With r2SCAN+rVV10, we obtain for P21/c Hf<sub>0.5</sub>Zr<sub>0.5</sub>O<sub>2</sub> co-doped with 3.12% Al and 3.12% Gd on the cation sublattice, charge-compensated by vacancies on 1.56% of O sites (fully relaxed Hf<sub>15</sub>Zr<sub>15</sub>AlGdO<sub>63</sub> supercell, one special quasi-random structure) an effective coordination number of Gd of 6.7, a mean bond length of Gd of 2.284 Å, an effective coordination number of O of 3.4 and a mean bond length of O of 2.126 Å.
Calculations on vacancy-compensated Gd-doped Pca2₁ HfO<sub>2</sub>, Gd on 12.5% of cation sites and vacancies on 3.12% of O sites (coherent with the (001) plane of the polar phase at +2% biaxial strain, in its own most stable orientation, one SQS supercell (Hf<sub>28</sub>Gd<sub>4</sub>O<sub>62</sub>)) with r2SCAN+rVV10 yield an effective coordination number of Gd of 6.8, a mean bond length of Gd of 2.332 Å, an effective coordination number of Hf of 6.4, a mean bond length of Hf of 2.130 Å, an effective coordination number of O of 3.3 and a mean bond length of O of 2.144 Å.